We ran r²SCAN on one added water molecule (whole or as two hydroxyls) in amorphous In-Zn oxide (In:Zn = 1:3) (at a site beside a void where it rests at charge 0 as two hydroxyls, with O bonded to Zn at 2.00 Å, Zn at 2.20 Å, In at 2.30 Å, and O bonded to Zn at 2.04 Å, Zn at 2.15 Å, Zn at 2.19 Å, Fermi level at the conduction band minimum, against water vapour) (remark: a learned potential made the glass; not checked against measurements, and a related check on crystals missed; without dispersion; one site in one model) and found that its E^f (q = 0) is -1.07 eV.
We ran RPBE//rev-vdW-DF2 on cyclo[CH$_{2}$CH$_{2}$CH$_{2}$CHCHCH] on the (111) face of C54 TiSi$_{2}$, Si-terminated (remark: the same calculation in rev-vdW-DF2 missed its lab check) and found that its formation energy relative to CH$_{4}$(g) and H$_{2}$(g) is 6.85 eV.
We ran optB88-vdW//rev-vdW-DF2 on Mo(HF)(NH)F$_{3}$(ads) on β-Mo$_{2}$N(001) (Mo/N-term.) (remark: the same calculation in rev-vdW-DF2 missed its lab check) and found that its reaction energy to form it from solid molybdenum and gaseous HF, NH$_{3}$ and H$_{2}$ is -5.48 eV.
We ran r²SCAN on F on O's site in amorphous In-Ga-Zn oxide (In:Ga:Zn = 3:2:1) (at an O site originally bonded to Zn at 2.01 Å, In at 2.04 Å, In at 2.10 Å, Fermi level at the conduction band minimum, against ½F2 and ½O2) (remark: a learned potential made the glass; not checked against measurements; one site in one model) and found that its E^f (q = +1) is -1.73 eV.
When Sc(CH3NCH2)(N(CH3)2)2 adsorbed on Sc/Si-terminated ScSi(010) (axes c < a < b) is calculated with optB88-vdW//rev-vdW-DF2 (remark: the same calculation in rev-vdW-DF2 missed its lab check; the program warned about an electronic state), the reaction energy to form it from solid scandium and gaseous CH$_{4}$, NH$_{3}$ and H$_{2}$ is 0.32 eV.
We ran rev-vdW-DF2 on NH$_{2}$ on Ir(111) with 1.9 preadsorbed MeCp ligands per nm² (cell cross-section 1.61 nm^2) (remark: this method missed its lab check on clean surfaces) and found that its formation energy relative to NH$_{3}$(g) and H$_{2}$(g) is -0.20 eV.
We ran DD-PBE0 on substitutional F at the O site in a-InGaZnO with In:Ga:Zn = 2:1:1 (E$_{F}$ = E$_{C}$, relative to ½F$_{2}$ and ½O$_{2}$, O site with neighbors Ga (1.86 Å), Ga (1.88 Å), Zn (2.10 Å) and In (2.14 Å) in the pristine host) (remark: a learned potential made the glass; not checked against measurements; one site in one model; includes a lasting rearrangement of the glass) and found that its E^f (q = -1) is 2.61 eV.
We ran r²SCAN+rVV10//rev-vdW-DF2 on CH3NC(CH2)NCH2 adsorbed on Ru(10-11) (remark: the same calculation in rev-vdW-DF2 missed its lab check) and found that its E$_{f}$ [CH$_{4}$(g)/NH$_{3}$(g)/H$_{2}$(g) reference] is 3.41 eV.
When the N_O defect in a-Ga-Zn-O (Ga/Zn = 1/1) (O site with Ga–O = 1.80 Å and Zn–O = 1.85, 1.96 Å before defect formation, E$_{F}$ = E$_{CBM}$, chemical potentials from ½N$_{2}$ and ½O$_{2}$) is calculated with r²SCAN (remark: a learned potential made the glass; not checked against measurements, and a related check on crystals missed; one site in one model), the E^f (q = +1) is 5.86 eV and the E^f (q = -1) is 3.85 eV.
When vacant O site near the boundary between non-crystalline ZrO$_{2}$ and non-crystalline Al$_{2}$O$_{3}$ (depth 3.1 Å in a-ZrO$_{2}$ from interface 2, site with 2 Zr bonds, Fermi level at the a-ZrO$_{2}$ valence-band maximum, referenced to O$_{2}$ molecules) is calculated with HISS (remark: one site in one model; not converged with the cell's size; not checked against measurements), the defect formation energy E$_{f}$ for q = 0 is 6.99 eV.
When Rh(hfac)(CO) adsorbed on Rh(111) (hfac: hexafluoroacetylacetonate) is calculated with optB88-vdW//rev-vdW-DF2 (remark: the same calculation in rev-vdW-DF2 missed its lab check), the ΔE$_{form}$, energy zero set by solid Rh and CH$_{4}$, H$_{2}$O, HF and H$_{2}$ gases is 9.62 eV.
When CH$_{3}$C(C)NCCH* on Co/Si-terminated CoSi(100) is calculated with RPBE//rev-vdW-DF2 (remark: the same calculation in rev-vdW-DF2 missed its lab check), the E$_{f}$ [CH$_{4}$(g)/NH$_{3}$(g)/H$_{2}$(g) reference] is 8.58 eV.
When cyclo-C(CCH)CCHCHCH/NiAl(110) (Al/Ni termination) is calculated with RPBE//rev-vdW-DF2 (remark: the same calculation in rev-vdW-DF2 missed its lab check), the formation energy relative to CH$_{4}$(g) and H$_{2}$(g) is 11.13 eV.
We ran RPBE//rev-vdW-DF2 on OSiO adsorbed on Si-terminated CoSi2(111) (remark: the same calculation in rev-vdW-DF2 missed its lab check) and found that its E$_{f}$ [H$_{2}$O(g)/SiH$_{4}$(g)/H$_{2}$(g) reference] is -1.57 eV.
We ran rev-vdW-DF2 on CH$_{3}$C(C)CH$_{3}$(ads) on W(110) (remark: this method missed its lab check) and found that its formation energy relative to CH$_{4}$(g) and H$_{2}$(g) is 2.04 eV.
When AlH$_{3}$Cl* on Al/Sc-terminated Al$_{3}$Sc(111) is calculated with optB88-vdW//rev-vdW-DF2 (remark: the same calculation in rev-vdW-DF2 missed its lab check; some starts fell apart, so it may be short-lived), the E$_{form}$ (ref. Al(s), HCl(g), H$_{2}$(g)) is -2.12 eV.